a-InGaZnO4 (low density, 5.24 g/cc), Zn atom (bonded to 4 O; 2.46 Å from the defect) at an O vacancy holding one H (charge -1; as H on metal; the missing O was bonded to 2 In and 1 Zn; nearest metals In at 1.6 Å, In at 1.8 Å, Zn at 2.2 Å, Zn at 2.6 Å and In at 3.4 Å)
functional: DFT-r2SCAN
remark: such values missed their lab check; a learned potential made the glass; metals trap two of the electrons, and in HSE06 such forms are almost never as stable as charge +1
QCC C_Q for Zn-67: 20.2 MHz
asymmetry parameter η of the electric field gradient tensor: 0.74